First-principles data

r2SCAN run on CsNaRe2O8 (cesium sodium rhenium oxide) (No. 164) finished: least direct gap in r2SCAN, from whose bands the model starts = 4.95 eV
r2SCAN run on wurtzite-derived BeCN2 finished: least direct gap in r2SCAN, from whose bands the model starts = 6.20 eV
r2SCAN run on RbRaBr3 (rubidium radium bromide) (No. 62) finished: least direct gap in r2SCAN, from whose bands the model starts = 4.77 eV
r2SCAN run on SrB2O3F2 (No. 4) finished: least direct gap in r2SCAN, from whose bands the model starts = 8.38 eV